| Crystal | Symmetry | System | Method | Remark | Result | measured |
|---|---|---|---|---|---|---|
| In3PAsSb | Cm | (010) surface, 4.4 Å film | DFT-r2SCAN | - | electron affinity 3.52 eV | - |
| Cd4Se2STe | Pm | - | AM05 | - | electron effective mass 0.06 mₑ | - |
| rhombohedral CuYOS | R3m, #160 | - | HSEsol | - | computed bandgap energy 2.13 eV | - |
| rhombohedral AgInTe2 | R3m, #160 | - | PET-OMAD-S (machine-learned potential) | - | bulk elastic modulus 40 GPa | AgInTe2 (chalcopyrite, I-42d): bulk modulus = 29.6 GPa |
| trigonal YScInN3 (11-20) surface | P3m1, #156 | 8.3 Å film | DFT-PBEsol | - | electron affinity 2.81 eV | - |
| TiSi | - | (100)-oriented slab, about 10 Å thick, with Cu for the outermost Si | WC | - | magnetic moment per atom 0.13 μ_B/atom | - |
| trigonal Li5Al4 (11-20) surface | P-3m1, #164 | 6.7 Å film | DFT-r2SCAN | doubtful: it includes the strain energy of another functional's geometry | γ_surf 0.91 J m-2 | - |
| Ni2GeSi | Pmm2 | (110) surface, 4.5 Å film | DFT-PBEsol | - | work function 4.86 eV | - |
| cubic LiRhAl2 (110) surface | Fm-3m, #225 | 6.4 Å film | DFT-r2SCAN | doubtful: it includes the strain energy of another functional's geometry | γ_surf 1.48 J m-2 | - |
| cubic Li3Bi | - | cadmium incorporated on the lithium sublattice (next to 4 Bi and 4 Li), 1 in 24 | DFT (LDA) | doubtful: it includes the strain energy of another functional's geometry | substitution energy E_sub 1.54 eV | - |
| BiSbSe2Te | - | two-dimensional structure | DFT-PBEsol | - | electron affinity 4.74 eV | - |
| In2GaAs2Sb | Cm | neutral Ga-on-Sb antisite, 30-atom cell, from the pure elements | DFT (LDA) | doubtful: it includes the strain energy of another functional's geometry | E_form 1.54 eV | - |